Simulation summary

Calculations on S diffusion along the coincidence interface of Rh(111) with TiN(001) (periodic interface cell with 16:11 surface cells, 4.3° between the lattices, TiN strain 2.4% × -0.8%) with RPBE (remark: the same calculation in r2SCAN missed its lab check; an idealized interface) yield an energy difference between substitutional S and the most stable state of S there of 0.00 eV, an energy of substitutional S paired with an Rh-site vacancy, relative to the lowest-energy S state there of 0.36 eV and a relative energy of the S interstitial or interstitialcy, referenced to the most stable S state there of 0.53 eV. Calculations on AlH₃(N(CH₃)₃) adsorbed at the mixed Al–Sc termination of Al₃Sc(111) in the presence of 3.4 pre-adsorbed N(CH₃)₂ per nm² (1.16 nm² surface supercell) with r2SCAN+rVV10//rev-vdW-DF2 (remark: the same calculation in rev-vdW-DF2 missed its lab check on clean surfaces; the layer rearranges into a higher form than its reference, and a lower one may exist; an adsorbed state may be short-lived; it may split as it lands) yield a change in E_ads with respect to the pristine surface (positive = less strongly bound) of 1.03 eV. With RPBE//rev-vdW-DF2, we obtain for CH₃C(CH₂)NH₂* → CH₂C(CH₂)NH₂* + H*, Al/Cu-terminated η2-CuAl(001), axes b < c < a a reaction barrier measured from the adsorbed reactant of 1.31 eV and a saddle-point energy with respect to the gaseous reactant of 0.30 eV. With rev-vdW-DF2, we obtain for the loss of one H atom from adsorbed CHCHCHCHC to the Pt(111) surface, leaving CCHCHCHC* and H* a breaking C-H bond distance at the TS of 1.43 angstrom, a ν‡ (magnitude of the imaginary frequency, fixed slab) of 633 cm⁻¹, a total net Bader charge of the adsorbed species in the TS geometry of -0.24 e and a ZPE correction to the forward barrier of -0.14 eV. Calculations on the (Cd(Ga) + Cd(Ga)) complex in gallium nitride (net magnetization 3 μB (q = +1), 2 μB (q = 0)) with HISS (remark: the spin is unsure; such barriers missed their lab check, and real ones can be far lower) yield a classical h⁺ capture barrier (CCD curve crossing, q_initial = 0) of 0.02 eV and a hole capture barrier from Marcus theory (initial charge state 0) of 0.03 eV. Calculations on vacancy-mediated titanium diffusion in niobium diboride (P6/mmm) (substituting for Nb, as a complex with a vacant Nb site) with PBEsol on r2SCAN geometries (remark: not checked against measurements; activation energies built on it missed their lab check) yield a barrier to migration parallel to the (001) plane of 6.37 eV, an upper bound on the migration barrier for three-dimensional diffusion of 8.78 eV and a maximum saddle-point energy of the dopant-moving jumps, with the lowest dopant–vacancy pair as zero of 5.34 eV. With r2SCAN+rVV10//rev-vdW-DF2, we obtain for the surface reaction SiCl₃F_ads → SiCl₂F_ads + Cl_ads on C54-type TiSi₂(131) terminated by both Si and Ti atoms (axis convention a < b < c) (remark: not checked against measurements) a ΔE_rxn (species adsorbed separately) of -2.32 eV. Calculations on diffusion of Cl along the Rh(111)–α-Al₂O₃(0001) coincidence boundary, Al₂O₃ being Al-terminated (periodic interface cell with 3:1 surface cells, 30° between the lattices, Al₂O₃ strain -2.2% × -2.2%) with DFT-r2SCAN (remark: this method missed its lab check; an idealized interface; the cell's two interfaces act on each other across the thin layer) yield an energy barrier for migration along [1̄01] of the pair formed by Cl on a Rh site and a Rh vacancy of 2.15 eV and an energy barrier for migration along [12̄1] of the pair formed by Cl on a Rh site and a Rh vacancy of 2.15 eV. Calculations on the loss of one H atom from adsorbed CH₃N(C)CH₂CNCH to the Co(0001) surface, leaving CH₃N(C)CH₂CNC* and H* with r2SCAN+rVV10//rev-vdW-DF2 (remark: the same calculation in rev-vdW-DF2 missed its lab check; its magnetic state may differ from rev-vdW-DF2's) yield a reaction barrier measured from the adsorbed reactant of 0.48 eV. Calculations on F in-diffusion at the Ni-terminated δ-Ni₂Si(100) surface (in the b < a < c setting, the least strongly adsorbed atom of 5.7 F atoms/nm² (3 atoms/cell), the others still on the surface, from the most stable adsorbed site to the most stable site in the top 2.15 Å) with BEEF-vdW on rescaled rev-vdW-DF2 geometries (remark: not checked against measurements; the saddle leads to a state with another adatom moved) yield an energy barrier for the entire pathway, neglecting zero-point vibrational energy of 3.14 eV. With DFT-r2SCAN, we obtain for Si on Ti's site paired with one Ti vacancy in Ti5Si3 (P63/mcm) (remark: this method missed its lab check on diffusion in compounds; a lower path may exist; uses lower magnetic states in which it wasn't relaxed; the path runs obliquely to this direction) a migration barrier along c of 1.84 eV and a defect formation energy plus migration barrier along the c axis, stoichiometric crystal at 300 °C of 7.96 eV. Calculations on Se substituted for the threefold N of a dangling bond backed by two Ga and one Al, near the interface of SiO₂ with the polar faces of Al₀.₂₅Ga₀.₇₅N (d = 1.1 Å into Al₀.₂₅Ga₀.₇₅N, interface 2: N-polar Al₀.₂₅Ga₀.₇₅N(0001̄)/SiO₂) with DFT-r2SCAN (remark: one site in one model; shallow levels aren't counted; a charge that is stable in HSE06 wasn't tried in r2SCAN) yield a thermodynamically stable charge state for all Fermi levels in the Al₀.₂₅Ga₀.₇₅N gap of 0.00 e. Calculations on ZnTe (space group F-43m) doped with 5.6×10²⁰ cm⁻³ Ga occupying 3.12% of the Zn sublattice (ordered doping with neutral centers, lattice parameters constrained to undoped r2SCAN+rVV10 values, excluding spin-orbit coupling) with LAK on r2SCAN geometries (remark: not checked against measurements; the conduction band edge is ill-defined) yield a doping-induced shift of the lowest sublevel of the split Ec (minority spin, ↓) of -0.313 eV, a spectral weight carried by the lowest level split from the bottom of the conduction band, for minority spin of 31 %, a minority-spin CB edge shift (doped − undoped), second-lowest split level of 0.054 eV and a spectral weight of the second-lowest-energy component of the split conduction band minimum in the minority-spin channel of 66 %. Calculations on (111) cleavage with W replacing Ir atoms at the fracture plane in iridium (Fm3̄m) (Γ_W = 3.91 nm⁻² (1 per 4 primitive 2D cells), cell charge q = 0, cleaved between atomic planes spaced by 2.22 Å) with RPBE on rescaled r2SCAN geometries (remark: not checked against measurements) yield a change in the work of rigid separation from the pure host value, per tungsten atom of 0.63 eV, a peak cohesive stress in unrelaxed cleavage, approximated by the stress at r2SCAN's peak-stress opening of 39.3 GPa and a relative change in peak traction compared with the pure crystal, estimated at the r2SCAN peak opening of 5.3 %. Calculations on oxygen vacancy in amorphous indium–tin oxide (In:Sn atomic ratio 1:1) (site-averaged) with DFT-r2SCAN (remark: a learned potential made the glass; not checked against measurements; the RPA puts such levels lower in energy; some of its traps are shallow in r2SCAN, and may ionise in a larger cell) yield a transition level (2+/0) below Ec of -0.52 eV, a (+2/0) charge transition level below the conduction band minimum, after any downhill hop in each charge state of -0.65 eV and an ε(+2/0) referenced downward from E_CBM, both charge states constrained to one site of -0.30 eV. With CCSD(T)//ωB97X-D3(BJ), we obtain for the gas-phase ion-pair formation e⁻ + CuCp(CO) → CuCp⁻ + CO⁺ + e⁻ (remark: not checked against measurements; a structure keeps a stray imaginary mode) a thermochemical threshold at 0 K of 15.32 eV.